Computed values

HfCoNi₂ in P4/mmm / DFT (r2SCAN) / R at λ = 450 nm 59 % / R at λ = 550 nm 64 % / R at λ = 633 nm 59 % / R at λ = 650 nm 59 %
AcMgHgH in P4/nmm / DFT (r2SCAN) / R at λ = 450 nm 59 % / R at λ = 550 nm 50 % / R at λ = 633 nm 47 % / R at λ = 650 nm 45 %
Nb₅Rh₄Au in P4/mmm / DFT (r2SCAN) / R at λ = 450 nm 57 % / R at λ = 550 nm 63 % / R at λ = 633 nm 62 % / R at λ = 650 nm 62 %
La₂Pt₃AuAs₄ in P4̄m2 / DFT (r2SCAN) / R at λ = 450 nm 48 % / R at λ = 550 nm 47 % / R at λ = 633 nm 43 % / R at λ = 650 nm 43 %
CaHfPd₂ in P4/mmm / DFT (r2SCAN) / R at λ = 450 nm 39 % / R at λ = 550 nm 48 % / R at λ = 633 nm 62 % / R at λ = 650 nm 64 %
TiTa₃In₂C₂ in P3m1 / DFT (r2SCAN) / R at λ = 450 nm 48 % / R at λ = 550 nm 44 % / R at λ = 633 nm 47 % / R at λ = 650 nm 48 %
Y₆Bi₅Sb in C2/m / r2SCAN+rVV10 / R at λ = 450 nm 41 % / R at λ = 550 nm 41 % / R at λ = 633 nm 41 % / R at λ = 650 nm 41 %
LaNi12B6 in Cmc21 / DFT (r2SCAN) / R at λ = 450 nm 48 % / R at λ = 550 nm 53 % / R at λ = 633 nm 57 % / R at λ = 650 nm 57 %
BaAu₄Sn in C2/m / DFT (r2SCAN) / R at λ = 450 nm 52 % / R at λ = 550 nm 61 % / R at λ = 633 nm 63 % / R at λ = 650 nm 63 %
La6Mg2FeCo in R3m / DFT (r2SCAN) / R at λ = 450 nm 47 % / R at λ = 550 nm 56 % / R at λ = 633 nm 52 % / R at λ = 650 nm 52 %
Sn₄AsTeSe₂ in P2/m / r2SCAN+rVV10 / R at λ = 450 nm 68 % / R at λ = 550 nm 71 % / R at λ = 633 nm 71 % / R at λ = 650 nm 71 %
Sc2Au8Al in Immm / DFT (r2SCAN) / R at λ = 450 nm 55 % / R at λ = 550 nm 60 % / R at λ = 633 nm 61 % / R at λ = 650 nm 60 %